Calculated properties

Task: estimate the PBEsol result for Ca2PtO4 in Cmmm.
Answer: conduction-band effective mass 1.23 m₀

Task: estimate the r²SCAN result for Ag3AuHg2O8 in P-1.
Answer: conduction-band effective mass 2.88 m₀

Task: estimate the PBEsol result for In5GaAlP7 in R3m (+2.4% biaxial strain in the (0001) plane).
Answer: conduction-band effective mass 0.08 m₀

Q: What does PBEsol+D3(BJ) give for zincblende beryllium sulfide (+2% biaxial strain in the (001) plane)?
A: The conduction-band effective mass is 0.37 m₀.

Task: estimate the r2SCAN+rVV10 result for C4H10Cl2N10Zn in C2/c (at 8 GPa) (remark: doubtful).
Answer: conduction-band effective mass 7.23 m₀

Q: What does r²SCAN give for α-cesium lead bromide (remark: doubtful: differences from other cells or methods may come from unequal k-meshes, smearings or other settings)?
A: The conduction-band effective mass is 0.23 m₀.

Task: estimate the LAK result for In2AlPAs2 in P3m1 (at 3 GPa).
Answer: conduction-band effective mass 0.13 m₀

Q: What does PBEsol give for Cs2LuScS4 in R-3m?
A: The conduction-band effective mass is 0.51 m₀.

Q: What does PBEsol give for Ca3AlN3 in Cmcm (remark: doubtful: the gap is so narrow that the bands may be inverted)?
A: The conduction-band effective mass is 0.17 m₀.

Q: What does rVV10 give for C5FeO5 in C2/c (at 1 GPa)?
A: The conduction-band effective mass is 4.45 m₀.

Task: estimate the r2SCAN+rVV10 result for triclinic silver dimolybdate (-2% biaxial strain in the (100) plane).
Answer: conduction-band effective mass 2.23 m₀

Task: estimate the r²SCAN result for RbLi2AsCl6 in R-3.
Answer: conduction-band effective mass 1.28 m₀

Task: estimate the rVV10 result for C11H24Cl6Ga2Te2 in P-1 (at 1 GPa) (remark: doubtful).
Answer: conduction-band effective mass 2.12 m₀

Task: estimate the PBEsol result for Al2CS in I-42d.
Answer: conduction-band effective mass 0.32 m₀

Task: estimate the mTASK result for Ag2SnCl6 in R-3 (-2% biaxial strain in the (0001) plane).
Answer: conduction-band effective mass 1.23 m₀

Q: What does PBEsol give for HfMo2Se8 in P-3m1 (remark: doubtful: the gap is so narrow that the bands may be inverted)?
A: The conduction-band effective mass is 0.72 m₀.